Simulation summary

Calculations on TiAl3-type VPd3 (+1.5% shear, axes [100] and [001]) with PBEsol+DMFT yield a maximum dynamically screened moment of a d shell in the paramagnetic state of 1.071 μ_B, an instantaneous d-shell moment (maximum over sites) of 2.209 μ_B and a quasiparticle mass enhancement of 1.837.

With HSEsol, we obtain for CoPt8 (space group No. 139) (at 10 GPa) a theoretical band gap of 0.0 eV.

With PET-OMat-S (machine-learned potential), we obtain for Cd2OTe (space group No. 122) (-1.5% equibiaxial strain in (001)) a V/N of 25 A^3/atom.

With r2SCAN, we obtain for ordered Hf0.5Zr1.5Zn (space group No. 99) (in the HfZr3Au2 lattice) an intrinsic resistivity at 300 K of 52 μΩ cm.

With PET-OMAD-S (machine-learned potential), we obtain for alpha-silver gallium oxide (space group No. 166) (-2% equibiaxial strain in (0001)) an energy difference ΔE with respect to the unstrained lattice of 9.182 meV/atom and a half-trace of the in-plane stress tensor (compression negative) of -6.418 GPa.

Calculations on AlGa3Se4F4 (space group No. 156) (in the AlGa3S4F4 lattice) with rVV10 yield a mean nearest-neighbour (NN) spacing of 1.975 Å and an avg. NN distance at the Se site (3 neighbors) of 2.399 Å.

With r²SCAN+D3(BJ)-ATM, we obtain for NbAl (space group No. 227) (in the WAl lattice) (remark: doubtful) a mean magnitude of the group velocity on the Fermi surface of 4.529 10⁵ m/s.

Calculations on ordered Ta0.5Nb0.5 (space group No. 227) with GW (G0W0 from PBE) yield a theoretical band gap of 0.0 eV.

Calculations on GaAl4As2N3 (space group No. 5) with HISS+SOC yield a theoretical direct band gap of 2.594 eV.

Calculations on Pt2Te (space group P63/mmc) (+4.5% uniaxial strain along [1-100], other dimensions held) with CHGNet 0.3.0 (machine-learned potential) yield a minimum optical phonon frequency ω_min at the Γ point (imaginary modes negative) of 20.53 cm^-1.

Calculations on RbK2H2F (space group No. 139) (-0.75% equibiaxial strain in (001)) with PET-MAD-S 1.6 (machine-learned potential) yield an energy difference ΔE with respect to the unstrained lattice of 0.420 meV/atom and a half-trace of the in-plane stress tensor (compression negative) of -0.410 GPa.

Calculations on TiTaGe2 (space group No. 47) with r2SCAN (remark: doubtful: it includes the strain energy of another functional's geometry) yield a formation energy of -0.2 eV atom⁻¹.

With r2SCAN, we obtain for K2MoCl4Br2 (space group No. 139) a V/N of 29 A^3/atom.

Calculations on SnReS2Se2 (space group No. 187) with rVV10 yield a formation energy of -0.1 eV atom⁻¹.

With r2SCAN, we obtain for Al3BP4 (space group No. 160) a theoretical band gap of 1.5 eV.

With r²SCAN-L, we obtain for B2 IrAl (space group No. 221) (-2.25% axial strain in the [001] direction) a V/N of 13 A^3/atom.

Calculations on PtAu (space group No. 51) with N12 yield a V/N of 16 A^3/atom.

With optB86b-vdW, we obtain for K2PbBi2 (space group No. 72) (remark: doubtful: it includes the strain energy of another functional's geometry) a formation energy of -0.2 eV atom⁻¹.

Calculations on alpha-Sn (space group Fd-3m) (+2% biaxial strain in the (111) plane, other dimensions held) with r2SCAN yield a mean nearest-neighbour (NN) spacing of 2.868 Å, a minimum distance from Sn to its nearest neighbors of 2.868 Å and a maximum first-shell Sn–neighbour separation r_max of 2.887 Å.

Calculations on V4Co4SiGe3 (space group No. 215) with revM11 yield a theoretical band gap of 5.8 eV.

With r2SCAN, we obtain for chalcopyrite GaP0.5As0.5 (space group No. 122) a formation energy of -0.5 eV atom⁻¹.

Calculations on Na2Pd3O4 (space group No. 71) (+2% axial strain in the [001] direction) with optPBE-vdW yield an energy difference ΔE with respect to the unstrained lattice of 1.383 meV/atom and an axial stress under uniaxial loading (tensile positive) of 1.949 GPa.

Calculations on MgCdZn2Te4 (space group No. 160) with r2SCAN yield a directionally averaged hole effective mass (harmonic mean) of 0.294 m₀.

Calculations on Sr2Mg4Bi3Sb (space group No. 38) with PET-OMAD-S (machine-learned potential) yield a Voigt–Reuss–Hill shear modulus of 8.84 GPa, a Young's modulus (Voigt–Reuss–Hill average) of 24.41 GPa, a largest normal-mode wavenumber at the simulation cell's Brillouin-zone center of 281.7 cm^-1, an enthalpy of mixing ΔH_mix from the I4/mmm end members SrMg2Bi2 and SrMg2Sb2 of 1.601 meV/atom, a VRH Poisson's ratio of 0.381 and a polycrystalline longitudinal sound velocity of 2.840 km s⁻¹.

With HSE12s, we obtain for Hf3TiC2N2 (space group No. 99) a V/N of 12 A^3/atom.

With r²SCAN+rVV10, we obtain for V4CoAg (space group No. 123) (in the Ti4CoAg lattice) a N(E) within ~0.2 eV of EF of 0.992 states/eV per atom, a spin polarization P close to the Fermi level of 51.76 % and a largest single-site spin moment (m_max) of 1.658 μ_B.

With PBEsol, we obtain for γ-molybdenum monocarbide (space group No. 187) (+1% equibiaxial strain in (0001)) (remark: without LO-TO splitting) an ω_max(Γ) of 600 cm^-1.

Calculations on Mg2La2Pd (space group No. 139) with PET-MAD-S 1.6 (machine-learned potential) yield a V/N of 27 A^3/atom.

Calculations on SrCa2I6 (space group No. 174) with r2SCAN (remark: doubtful: the cell and its end members may not have kept one structure) yield an enthalpy of mixing ΔH_mix from the P-62m end members SrI2 and CaI2 of -1.890 meV/atom.

With r2SCAN, we obtain for Mg3CdPt4In4 (space group No. 215) a formation energy of -0.6 eV atom⁻¹.

Calculations on Ba2SrGa2 (space group No. 164) with HISS+SOC yield a V/N of 39 A^3/atom.

Calculations on ordered Ge0.5Si0.5O2 (space group No. 13) with B1WC yield a theoretical band gap of 5.1 eV.